Calculated properties

r2SCAN+rVV10 run on (001) NaAlSb4 surface [Pnma, orthorhombic] finished: E_vac − E_VBM = 4.5 eV
DD-r2SCANH with spin-orbit coupling run on ZrFePo [F-43m] finished: calculated bandgap energy = 0.8 eV
r²SCAN run on Pb3MgS4 [I-43m, cubic] finished: compression modulus = 59 GPa
r²SCAN run on (001) HfTa2TeO10 surface [I-4m2, tetragonal] (remark: may be polar) finished: specific surface energy = 1.1 J m⁻²
r²SCAN run on LaNiGa2 [C2/m, monoclinic] finished: room-temperature resistivity = 74 μΩ·cm
r2SCAN+rVV10 run on rocksalt NaH finished: modulus of rigidity = 22 GPa, elastic modulus = 51 GPa
r²SCAN run on Ag3Sn4 [R-3m, rhombohedral] finished: calculated bandgap energy = 0.0 eV
r2SCAN+rVV10 run on Er15Ga2Si14 [Imm2, orthorhombic] finished: calculated density = 7.90 g/cc, decomposition energy (negative if stable) = 13 meV per atom, N(EF) = 0.45 per eV per atom
r²SCAN run on Ti5B4C3 [Cmmm] finished: compression modulus = 260 GPa
r2SCAN+rVV10 run on (100) SOF2 surface [Pca21, orthorhombic] finished: E_vac − E_VBM = 8.6 eV
HSEsol run on BaBiScHfS6 [Pc] finished: calculated minimum vertical gap between the valence and conduction bands = 2.10 eV, calculated energy gap including spin-orbit interaction = 1.68 eV, calculated density = 5.49 g/cc, decomposition energy (negative if stable) = 40 meV per atom
HSE run on Cu2Ga2Te3Se [C2, monoclinic] finished: calculated bandgap energy = 1.3 eV
r²SCAN run on ordered Sn0.5Si0.5O2 [P-1, triclinic] finished: modulus of rigidity = 65 GPa, elastic modulus = 160 GPa
r2SCAN+rVV10 with independent particles and HSE06's gap, at long wavelengths run on Mg2Zn5Al2O14H14Br4Cl2F4 [P1, triclinic] finished: independent-particle birefringence Δn in the long-wavelength limit = 0.469, n(0) (IPA) = 1.76
r²SCAN run on HfTa2C2 [R-3m, rhombohedral] finished: mean atomic volume = 13 Å³ per atom
strained cells' stresses (r2SCAN+rVV10) run on Ag2ZnGeTe4 [Pc, monoclinic] finished: longitudinal modulus used as AMSET input = 70 GPa
r²SCAN run on TaMo3 [P4/nmm], (113) surface finished: specific surface energy = 3.3 J m⁻²
Boltzmann equation in the hybrid HSE06 run on MnPdPt2O6 [Cmmm, orthorhombic], temperature: 300 (remark: without scattering by spins) finished: HSE06-BTE ⟨κl⟩ at room temperature = 30.77 W/m·K, lattice thermal conductivity along the least conductive direction at room temperature (BTE, HSE06) = 19.66 W/m·K, HSE06 Boltzmann-transport lattice thermal conductivity anisotropy (highest/lowest direction) at room temperature = 2.21
r2SCAN0 run on Y2W3O12 [C2/c] finished: net magnetization = 0.0 μB per atom
r²SCAN run on (10-12) Rb2KAg9Au6 surface [P6/mmm, hexagonal] finished: electron work function = 3.5 eV
r²SCAN run on LiMo3N4 [Pc, monoclinic] finished: mean atomic volume = 10 Å³ per atom
r²SCAN run on Rb3C6F2 [P-3m1, trigonal] finished: mean atomic volume = 17 Å³ per atom
HSE run on rhombohedral AlF3 finished: calculated minimum vertical gap between the valence and conduction bands = 10.52 eV [experiment: band gap 11.0 eV (approximate value)]
r²SCAN run on AgCuIn2S4 [I-4, tetragonal] finished: calculated density = 4.81 g/cc, decomposition energy (negative if stable) = 6 meV per atom, cohesive energy Ec = 3.52 eV atom⁻¹